Simulation summary

Within r2SCAN with HSE06 band edges, interstitial O in MgGa2O4 (P4122) (remark: further charges may be stable) is found to have a zero-phonon line for electron capture in charge state +1 of 3.30 eV, a dFC (electron capture, initial charge state +1) of 1.44 eV, an avg. phonon energy (e⁻ capture at q = +1) of 75 meV, a lower-bound Huang-Rhys factor for capture of an electron by the defect with charge +1 of 19.4, a classical electron capture barrier for charge state +1 of 0.59 eV and a photoluminescence peak energy for radiative recombination of a conduction-band electron with the defect in charge state +1 of 1.85 eV.